formula & space group & case & observed & theory & remark & result \\
\hline
Sn$_{2}$ZnCdSb$_{4}$ & Aem2, orthorhombic & - & - & PBE & - & E$_{f}$ 0.0 eV atom⁻¹ \\
Sn & I4/mmm, tetragonal & - & Sn (β, I41/amd): bulk modulus = 58.2 GPa (293 K) & PBEsol & - & bulk modulus K 39 GPa \\
LiAg$_{4}$F$_{5}$ & R$\bar{3}$m, rhombohedral & - & - & WC & - & E$_{f}$ -1.4 eV atom⁻¹ \\
zinc-blende Si$_{0.5}$Sn$_{0.5}$ & - & - & - & GFN1-xTB (tight binding) & - & bulk modulus K 64 GPa \\
Ge$_{3}$N$_{4}$ & I$\bar{4}$3d, cubic & at 15 GPa & - & r²SCAN & doubtful & orientationally averaged effective hole mass (harmonic average) 1.436 m₀ \\
ReMoS$_{4}$ & - & two-dimensional (2D) nanosheet, -0.5% uniaxial strain in its plane, at right angles to a shortest lattice vector & - & PBE & - & lattice parameter a 3.145 Å; lattice parameter b 5.535 Å; average nearest-neighbor distance 2.396 Å; thickness d from the bottommost to the topmost atom 3.274 Å; shortest S–neighbor distance in the first coordination shell 2.380 Å; longest S–X distance (X = first-shell neighbor) 2.460 Å \\
AlB$_{2}$N$_{3}$ & P6$_{3}$/mmc, hexagonal & - & - & rev-vdW-DF2 & - & E$_{f}$ 0.1 eV atom⁻¹ \\
HfGe$_{2}$SiO$_{8}$ & C2/m, monoclinic & - & - & PBEsol & - & avg. NN distance at the Hf site (6 neighbors) 2.047 Å \\
ordered MoS$_{0.5}$Se$_{1.5}$ & P$\bar{6}$m2, hexagonal & - & - & PBE+D3(BJ) & - & D$_{calc}$ 6.682 g/cc; average nearest-neighbor distance 2.486 Å; lattice parameter a 3.244 Å; lattice constant c 25.13 Å; avg. NN distance at the Mo site (6 neighbors) 2.496 Å \\
NbTaMgO$_{6}$ & P4$_{2}$nm, tetragonal & - & - & PBEsol & - & V/N 11 Å³ per atom \\
MoPI & P$\bar{6}$m2, hexagonal & - & - & rev-vdW-DF2 & - & V/N 21 Å³ per atom \\
PtSe$_{2}$ & P$\bar{3}$m1, trigonal & on the lattice of PtS2 & - & vdW-DF-cx & - & bulk modulus K 173 GPa \\
ordered In$_{0.5}$Al$_{0.5}$Sb & P3m1, trigonal & - & - & LDA & - & CBM effective mass 0.05 m₀ \\
Au2Sn5 & I4/mmm & at 8 GPa & - & LDA & - & N(E) within ~0.2 eV of E$_{F}$ 0.478 states/eV per atom \\
CoFeCeGe$_{2}$ & I$\bar{4}$m2, tetragonal & - & - & revPBE & doubtful: it includes the strain energy of another functional's geometry & E$_{f}$ -0.5 eV atom⁻¹ \\
LuCu$_{2}$Y & Fm$\bar{3}$m, cubic & - & - & PBE+U & - & N(E) within ~0.2 eV of E$_{F}$ 0.535 states/eV per atom; mean magnitude of the group velocity on the Fermi surface 5.201 10⁵ m/s \\